Simulation summary

Within r2SCAN, (110) cleavage of InAs (No. 216) (both surfaces In–As terminated, initial interplanar distance 2.16 Å at the cleavage plane) is found to have a rigid decohesion energy at an opening of 1.05 Å of 1.038 J m-2, a rigid decohesion energy at an opening of 1.4 Å of 1.356 J m-2, a rigid decohesion energy at an opening of 1.9 Å of 1.647 J m-2, a rigid decohesion energy at an opening of 2.6 Å of 1.837 J m-2, a rigid decohesion energy at an opening of 3.6 Å of 1.917 J m-2 and an unrelaxed cleavage energy at full separation of 1.941 J m-2.
A Ga atom (bonded to 5 O; 2.98 Å from the defect) at interstitial H (charge -1; as a hydroxyl; nearest metals Zn at 2.5 Å, Ga at 2.6 Å, In at 2.7 Å, Zn at 2.8 Å and Ga at 3.0 Å) in reduced-density amorphous InGaZnO4 (ρ = 5.53 g cm⁻³) was studied in HSE06 on r2SCAN geometries (remark: such values missed their lab check; a learned potential made the glass; the structure isn't a minimum in HSE06; metals trap two of the electrons, and in HSE06 such forms are almost never as stable as charge +1; includes a lasting rearrangement of the glass), where its nuclear quadrupole coupling constant C_Q of ⁷¹Ga equals -15.2 MHz.
Within r2SCAN+rVV10, an 8-layer stack of BN in Ab Bc Ca Ab Bc Ca Ab Bc stacking (stacking order: bottom → top, anions: uppercase) (remark: not checked against measurements) is found to have an interlayer adhesion energy per interface of 21.90 meV/Å².
a B1-MgO/B1-BeO (110) superlattice (2 and 1 cation planes in turn, stress-free, space group P21/m, pseudocubic axes a ≤ b, single domain at 0 K and fixed strain) was studied in LDA (remark: not checked against measurements; r2SCAN+rVV10 misses the rise in permittivity seen in real (Be,Mg)O films), where its mean zero-frequency dielectric permittivity ε(0) equals 9.01, its ε_⊥(ω = 0) normal to the layers equals 7.60, its static dielectric constant ε_0 in the a direction equals 8.33, its static relative permittivity along the b axis equals 8.33 and its static k value in the c direction equals 10.4.
an isolated MgO(100) slab of 8 cation planes built from the B1 (Fm-3m) phase (ε_xx = ε_yy = +2%, clean slab) was studied in r2SCAN+rVV10 (remark: not checked against measurements), where its average bond distance in metal layer 1 counting inward from the surface (mean of top and bottom) equals 2.117 Å, its average bond distance in metal layer 2 counting inward from the surface (mean of top and bottom) equals 2.116 Å, its average bond distance in metal layer 3 counting inward from the surface (mean of top and bottom) equals 2.111 Å and its average bond distance in metal layer 4 counting inward from the surface (mean of top and bottom) equals 2.111 Å.
A vacancy of O in HfO2 (Pca21) (in its lowest form at each charge) was studied in DD-r2SCAN (remark: not checked against measurements), where its V_rel (q = 0) equals -2.0 Å3, its slope of the defect formation energy versus biaxial strain in the (001) plane (tensile positive) for charge state 0 equals 11 meV/% and its strain derivative of the defect formation energy under uniaxial tension along [100], charge state 0 equals 6 meV/%.
Within r2SCAN+rVV10, the band of the Si-F stretch of F bonded to Si (the lower in wavenumber of 2 such; 4 modes per cell) on amorphous Si3N4 with 4.3 F and 4.3 NH per nm² (1.2 nm² cell) (remark: such values missed their lab check in r2SCAN+rVV10; one small patch, and a learned potential made the glass; less sure, as it couples to atoms that were held) is found to have a harmonic wavenumber of the lowest mode in the band of 848 cm⁻¹, a max. harmonic freq. in the band of 889 cm⁻¹, a ν̃_harm (E ⊥ surface) of 878 cm⁻¹ and a harmonic vibrational wavenumber for polarisation in the surface plane of 871 cm⁻¹.
Na on Ti's site in TiAl3 (I4/mmm) was studied in r2SCAN (remark: not checked against measurements), where its dissolution energy of Na with elemental bulk Na and Ti as reference states equals 3.02 eV.
Mo(N(CH3)2)2 adsorbed on Mo/N-terminated β-Mo2N(001) was studied in rev-vdW-DF2 (remark: this method missed its lab check), where its ΔE_form (ref. Mo(s), CH4(g), NH3(g), H2(g)) equals 2.16 eV.
HexSH adsorbed on bare TiN(100) (molecular adsorption, coverage 0.86 nm⁻²) was studied in r2SCAN+rVV10, where its net QTAIM charge of the adsorbate equals -0.06 e and its adsorbate-induced work function change equals -0.54 eV.
Within r2SCAN, a Ga atom (neighbours O at 1.81, 1.85, 1.85 and 1.92 Å; nearest metal Zn at 2.75 Å; 3.08 Å from the defect) at interstitial H (charge 0; as H on metal; nearest metals Zn at 1.8 Å, In at 2.4 Å, Ga at 2.7 Å, In at 3.0 Å and Ga at 3.1 Å) in amorphous indium gallium zinc oxide with an atomic ratio of In:Ga:Zn = 10:1:1 (remark: a learned potential made the glass; this method's Ga and In couplings were 30 to 70% too small in two measured radicals; the isotropic part lacks core polarization; this form is never the stable one in HSE06) is found to have an isotropic average Tr(A)/3 of the ⁶⁹Ga hyperfine tensor of -34.5 MHz, a gallium-69 principal hyperfine value of least magnitude of -33.0 MHz, an intermediate-magnitude principal component of the gallium-69 hyperfine interaction of -34.9 MHz and a largest-magnitude ⁶⁹Ga A-tensor principal component of -35.5 MHz.
Within transition-state theory on r2SCAN+rVV10, the reaction Hf(MeCp)2Me(OMe) → Hf(MeCp)2(OMe)* + Me* (Hf(MeCp)2Me(OMe) = methoxo(methyl)bis(methylcyclopentadienyl)hafnium) at a full inhibitor layer of ethanol (bound by EtOH → C2H5O* + ½ H2; 5.7 per nm²) on clean Ru(0001) (1.57 nm² slab cell, gas phase at 10 Pa) (remark: not checked against measurements; a product has no bond to the surface, and might desorb; an unconfirmed saddle; the inhibitors move aside, over an unknown barrier; the product can fall back, so it assumes a further step that takes 1 s; with estimated vibrations) is found to have a log10 of the site-normalized net reaction rate in s⁻¹ at 150 °C, with competing channels neglected of -26.1, a log10 of the site-normalized net reaction rate in s⁻¹ at 250 °C, with competing channels neglected of -22.0 and a log10 of the site-normalized net reaction rate in s⁻¹ at 350 °C, with competing channels neglected of -20.2.
Within ωB97M-V//ωB97X-D3(BJ), gaseous HfCl3(NHMe2) (name: trichloro(dimethylamine)hafnium) (remark: not checked against measurements) is found to have an adiabatic ionisation potential (AIP) of 5.56 eV.
Within PBEsol + Boltzmann transport with electron-phonon scattering, fcc Ca (No. 225) (remark: the same calculation in r2SCAN missed its lab check on Hall coefficients for a constant mean free path) is found to have an ordinary Hall coefficient R_0 in the weak-field limit at 295 K (negative for electron-like carriers) of -2.34 ×10⁻¹⁰ m³/C and a lattice-scattering-limited Hall mobility at 295 K of 24 cm²/Vs.
Within optB88-vdW//rev-vdW-DF2, Rh(CH3C(O)CHC(CH2)O)(acac) adsorbed on Rh(211) (acac: acetylacetonate) (remark: the same calculation in rev-vdW-DF2 missed its lab check) is found to have a ΔE_form (ref. Rh(s), CH4(g), H2O(g), H2(g)) of 7.82 eV.
Cu2Cd Laves phase (No. 194) was studied in RPBE (remark: not checked against measurements), where its resistivity–mean free path product for transport along a, constant-λ approximation equals 9.29 ×10⁻¹⁶ Ω m², its ρ₀λ product along c (constant mean free path approximation) equals 10.7 ×10⁻¹⁶ Ω m² and its directionally averaged resistivity–mean free path product, constant-λ approximation equals 9.72 ×10⁻¹⁶ Ω m².